{"formula": "wurtzite GaN", "sg": "P63mc", "case": "Mn on Ga's site next to interstitial Be, charge +2, Cs symmetry, local vibrational mode: the 5th highest of 7, in a phonon gap", "xc": "r2SCAN", "proportion of the vibrational mode's kinetic energy localised on the beryllium of the defect": 0.42, "mode kinetic energy fraction on N at 1.68 Å from the defect Be atom (higher value of 2 such neighbors)": 0.14, "mode kinetic energy fraction on N at 1.68 Å from the defect Be atom (lower value of 2 such neighbors)": 0.12, "fractional contribution to the kinetic energy of the mode from one nitrogen atom located 1.64 Å from the defect beryllium": 0.06, "kinetic energy fraction of the mode localized on a Ga neighbor at 2.25 Å from the defect Be": 0.04, "kinetic energy fraction of the mode localized on the larger contributor of the 2 Ga neighbors at 2.27 Å from the defect Be": 0.03}
{"formula": "4H-SiC", "sg": "P63mc, No. 186", "case": "silicon-site magnesium (MgSi), 4H polytype, charge 0, C3v symmetry, local vibrational mode: the highest of 3, mostly of atoms other than the defect's Mg, in a phonon gap", "xc": "r2SCAN", "kinetic energy fraction of the mode localized on a C neighbor at 2.06 Å from the defect Mg": 0.59, "proportion of the vibrational mode's kinetic energy localised on the magnesium of the defect": 0.06}